First-principles data

| compound | space group | case | functional | remark | net magnetic moment [μB/atom] |
|---|---|---|---|---|---|
| Mn2Rh3Si | Cmmm | - | DFT (PBEsol) | - | 1.5 |
| TiCoNiCu | - | (110) film, ~8 Å thick, outermost Cu replaced by Ag | r2SCAN meta-GGA | - | 0.2 |
| Y2Mo2Ge2C | - | (100) film, slab thickness of about 9 Å, indexed in the ordered cell, Mo atoms nearest the surface replaced with Cr | DFT-LDA | - | 0.4 |
| Hf2TiCrN4 | I-4m2 | (100)-oriented surface, film thickness 8.8 Å | r2SCAN+rVV10 | - | 0.4 |
| MnMoPtNi | Pmmm | - | r2SCAN meta-GGA | doubtful | 0.3 |
| CoCuSn2 | P-6m2 | (11-20) surface, 8.0 Å film | r2SCAN meta-GGA | - | 0.4 |
| Pt2Ni | I4/mmm | (001) surface, 11.0 Å film | HSEsol | - | 0.6 |
| Rh2CoAl | Fm-3m | - | HSE06 hybrid DFT | - | 0.6 |